Pb2SnS2Te (Imm2) / PET-OMat-S (machine-learned potential) / atomic volume: 29.3 Å³/atom